First-principles data

Ag2MoO4 [Fd-3m] by AMSET (on r²SCAN's bands) -> electron mobility in the photodiode 7.3 cm2/V·s, hole mobility in the photodiode 2.2 cm2/V·s
Mg3ZnSe4 [P-43m] by derived from AMSET without the carriers' screening of phonons (r²SCAN's bands fitted to HSE06's, with spin-orbit coupling), and from the phonons' Boltzmann equation (r²SCAN+rVV10) -> peak p-type ZT at 900 K with the lattice thermal conductivity scaled from 300 K 0.181
Zr2PbC [P63/mmc], (10-12) surface by r2SCAN meta-GGA -> E_surf 1.67 J m-2
orthorhombic V₂SiO₅ [Fddd, #70] by Boltzmann equation in r²SCAN+U -> proportion of κ_lat due to intermode phonon tunnelling at 300 K (Boltzmann transport, r²SCAN+U) 6.89 %, mean fractional phonon linewidth ⟨Γ/ω⟩ at T = 300 K from r²SCAN+U 1.4 %
hexagonal Zr₂GeTe [P6₃/mmc, #194], (20-21) facet by r²SCAN+rVV10 -> E_surf 1.45 J m-2
tetragonal ordered Mg₀.₅Cd₀.₅Se [P-4m2, #115] by HISS -> band gap calculated with HISS 2.86 eV, theoretical difference between the lowest direct and fundamental band gaps (E_dir − E_g) in HISS 0.00 eV
monoclinic Al₂Cu₂Se₃S [C2, #5] by r²SCAN+rVV10 -> dn_avg/dP 0.46 10⁻³ per GPa, maximum stress-optic constant C 27.11 per TPa, maximum acousto-optical figure of merit n⁶p²/(ρv³) for longitudinal sound waves 4.90 10⁻¹⁵ s³/kg, maximum Brillouin figure of merit n⁷p²/(ρv) 136.6 10⁻⁹ m² s/kg
BaSi2O5 [Pnma] by AMSET (on r²SCAN's bands) -> electron mobility in the photodiode 17.9 cm2/V·s, hole mobility in the photodiode 0.6 cm2/V·s